* Mg-ZIF (2-CN, 4-H, 5-H): our DFT code (rVV10) static dielectric constant (k value) 3.06, theoretical density 0.817 g/cc, LCD 10.3 Å
* Si: silicon with 1 C and 2 In added, and 2 Si removed, structure 4bcfcd: our DFT code (PBEsol) relative energy (starting structure = 0) -1.23 eV
* WS2: monolayer WS2 with 4 O added and 1 S removed, structure 516f86: our DFT code (PBEsol) relative energy (starting structure = 0) -4.90 eV
* SnIrMg (P4/nmm): r²SCAN net spin moment 0.0 μB per atom
* VV⁰ in 3C-SiC with back Sn at (0, −2, −2)% strain, 2% ¹³C and 2.5% ²⁹Si: VASP (HSE06) and PyCCE isotropic ¹³C hyperfine coupling constant A_iso at C1 100 MHz, number of nuclear spins usable as memories per center 0.438, spin dephasing time T2* 2.06 µs
* NpPa3 (Pm-3m): PBE net spin moment 0.0 μB per atom
* TiInSeBr5 (P2), (001) facet: the study of adsorption in HSE06 (starting from r²SCAN+rVV10's structures) HSE06 adsorption energy of H -0.37 eV
* Rh2AcSi2 (I4/mmm), (103) facet: r²SCAN surface energy σ 1.2 J m⁻²
* Co2BiRbO6 (R-3): r²SCAN theoretical density 5.37 g/cc, signed distance to the hull of all other phases (positive above) 29 meV/atom, cohesive energy (E_coh) 4.27 eV per atom
* HoRbO2 (R-3m): HSE06 (remark: 4f levels left out) calculated energy gap 5.1 eV
* AuPdBa (P6_3/mmc): r²SCAN+rVV10 theoretical density 9.17 g/cc, signed distance to the hull of all other phases (positive above) 69 meV/atom, cohesive energy (E_coh) 4.14 eV per atom, DOS at the Fermi level 0.34 per eV per atom
* ZrAg2Cl6 (P-31m): r²SCAN+rVV10 heat of formation -1.5 eV per atom